Calculated properties

amorphous HfAl2O5, reaction Hf-O + NH3 → Hf-NH2 + H-O of one molecule with one Hf-O bond, at one 1.95 Å bond picked for a low transition state, with the attacked Hf bonded to 6 O, and the leaving O to 1 Al and 1 Hf at an angle of 161° to the bond, with the molecule beside it, before it reacts; r²SCAN+rVV10 (remark: a learned potential made the glass; other bonds change too); distance of the departing oxygen atom from the attacked hafnium atom 2.09 angstrom; internuclear distance r between the attacked hafnium and the nitrogen of the attacking molecule 2.63 angstrom; distance d(N–H) between the molecule's N and the H being transferred 1.07 angstrom; distance between the leaving O and the transferred H 1.54 angstrom